r2SCAN run on K₂Na₂Ba₃SrIr₁₂Ge₁₂ (P4mm, #99) finished: total magnetic moment per atom = 0.00 μB/atom
HSE06 run on Zn₈Se₇S (F-43m, #216) finished: total magnetic moment per atom = 0.00 μB/atom
r2SCAN run on SrV₃In₅ (P-1, #2) finished: total magnetic moment per atom = 0.00 μB/atom
r2SCAN run on Ba₃Ni₃As₄ (Cmcm, #63) finished: total magnetic moment per atom = 0.00 μB/atom
r2SCAN+rVV10 run on BeGe₂P₂ (P222, #16) finished: total magnetic moment per atom = 0.00 μB/atom
r2SCAN run on Y₂NiRh₄B₄ (Fmmm, #69) finished: total magnetic moment per atom = 0.00 μB/atom
r2SCAN+U run on Ti₃Ru₂Ir₃Si₂O₂₀ (Cmm2, #35) (remark: the magnetic order is undecided) finished: total magnetic moment per atom = 0.05 μB/atom
r2SCAN+rVV10 run on PtSn₃O₅ (P2₁/c, #14) finished: total magnetic moment per atom = 0.00 μB/atom